Calculated properties

compound & system & theory & remark & minimum segregation energy over all sites, relative to a substitutional site in bulk Mo (negative if bound) [eV] \\
\hline
P segregated at the Σ5 (210)[001] symmetric tilt grain boundary in bcc Mo & A = 0.89 nm² per solute & r2SCAN meta-GGA & this method missed its lab check & -2.47 \\